Calculated properties

formula & space group & case & functional & remark & result \\
\hline
Au3Cu & I4/mmm & +2.4% biaxial strain in the (100) plane & PET-OMAD-S (machine-learned potential) & - & lowest ω$_{opt}$(Γ) (< 0 if imaginary) 75.49 cm-1 \\
Hg1 Pb4 S1 Se4 & R3m, no. 160 & - & PET-OMat-S (machine-learned potential) & doubtful: it relaxed to a cell whose proportions differ from the given one's by over 8% & ΔH$_{f}$ -0.36 eV per atom \\
Ir6 Nb1 W1 & P$\bar{6}$m2, no. 187 & - & r²SCAN & - & theoretical band gap 0.00 eV \\
As1 Ba4 Br2 Sb1 & P2/m, no. 10 & - & PET-MAD-S 1.6 (machine-learned potential) & - & G$_{Hill}$ 14.79 GPa; polycrystalline Young's modulus (Hill) 36.70 GPa; highest zone-center phonon frequency of the computed cell 137.5 cm-1; Poisson's ratio (Voigt–Reuss–Hill average) 0.240; longitudinal wave speed c$_{L}$ in a polycrystal 3.063 km/s; polycrystalline shear wave velocity 1.791 km/s \\
Ba1 Cu2 Si1 & P6$_{3}$/mmc, no. 194 & - & r²SCAN & - & theoretical band gap 0.00 eV \\
Al3 Mo4 Ti1 & I4/mmm, no. 139 & - & r²SCAN & - & ΔH$_{f}$ -0.14 eV per atom \\
Sc3Bi2S & Immm & - & SOGGA11 & - & N(E) within ~0.2 eV of E$_{F}$ 0.435 states/eV per atom \\
Br2 Fe1 H4 O2 & C2/m, no. 12 & - & LDA+U & - & θ$_{D}$ from the mean sound velocity 272.5 K \\
CsTlHfF6 & P312 & - & SCAN & - & theoretical band gap 5.48 eV \\
BeTe & F-43m & +0.5% biaxial strain in the (111) plane & PET-OMAD-S+D3(BJ) (machine-learned potential) & - & cell volume per atom 21.5 Å3/atom \\
Au2 Pd3 V1 & Cmmm, no. 65 & same cell size and shape as TiPd$_{3}$Au$_{2}$ & optB86b-vdW & - & N(E) within ~0.2 eV of E$_{F}$ 0.957 states/eV per atom; spin polarization near the Fermi level 50.29 %; maximum spin magnetic moment on a single atom 1.503 μ_B \\
Nb1 O4 Sc1 & Cmc2$_{1}$, no. 36 & - & HSE06+BSE & - & electron–hole binding energy of the lowest direct excitonic state 0.543 eV; refractive index at 589 nm including excitonic effects 2.292 \\
Al1 In3 S2 Se4 & Cm, no. 8 & - & LAK & doubtful: it includes the strain energy of another functional's geometry & ΔH$_{f}$ -0.79 eV per atom \\
Al1 Ba1 & Cmcm, no. 63 & - & LDA & - & cell volume per atom 34.4 Å3/atom \\
Mn1 Pd2 & Immm, no. 71 & - & r²SCAN & not the ground state & cell volume per atom 15.1 Å3/atom \\
Pd1 Si1 Ti1 & P6$_{3}$mc, no. 186 & - & PET-OMat-S (machine-learned potential) & - & lowest ω$_{opt}$(Γ) (< 0 if imaginary) 115.2 cm-1 \\
Ga1 Ge1 Zn2 & R3m, no. 160 & - & rev-vdW-DF2 & - & cell volume per atom 18.5 Å3/atom \\
Al1 B2 Ga1 N4 & Pm, no. 6 & biaxial ε$_{∥}$ = +3%, (010) plane & r2SCAN-L & - & cell volume per atom 8.7 Å3/atom \\
Ca2Mg2Au4AlGa & C222 & - & r²SCAN & - & mean bond length at the Ga site for 8-fold coordination 2.830 Å \\
Mg1 Pt2 Sb2 Y1 & P$\bar{4}$m2, no. 115 & - & r²SCAN & - & cell volume per atom 22.5 Å3/atom \\
Al3 Cd1 Ge2 Y3 & P$\bar{6}$2m, no. 189 & - & HSE06 & - & ΔH$_{f}$ -0.62 eV per atom \\
As1 In1 O4 & I4$_{1}$/a, no. 88 & - & PBEsol & - & elastic stiffness coefficient c$_{33}$ 163.3 GPa; elastic stiffness coefficient c$_{44}$ 35.90 GPa; Poisson's ratio (Voigt–Reuss–Hill average) 0.353; longitudinal wave speed c$_{L}$ in a polycrystal 5.878 km/s; polycrystalline shear wave velocity 2.803 km/s; θ$_{D}$ from the mean sound velocity 423.5 K \\
Br3 Ga1 Na1 & C2/m, no. 12 & - & r²SCAN & without LO-TO splitting & ω$_{max}$(Γ) 314 cm-1 \\
Cu3 Nb1 & I4/mmm, no. 139 & - & r²SCAN & - & density 8.972 g/cm3; average nearest-neighbor distance ⟨d$_{NN}$⟩ 2.573 Å; a-axis length 4.203 Å; c-axis length 5.942 Å; mean Cu-site bond distance (CN = 12) 2.706 Å \\